Calculated properties

vdW-DF3-opt2 run on ordered Cd₀.₅Hg₀.₅Te [I4̄2d, No. 122] finished: average volume per atom = 36 Å3/atom